At the TASK level, interstitial H near the interface of SiO2 on 4H-SiC(1-100) (5.6 Å into the 4H-SiC from interface 2, bonded to 1 C at charge +1, bonded to 4 Si at charge -1) (remark: one site in one model; the same calculation in HSE06 missed its lab check) shows a disproportionation energy U_eff for 2 D^q → D^(q+1) + D^(q−1), q = 0 of -1.52 eV.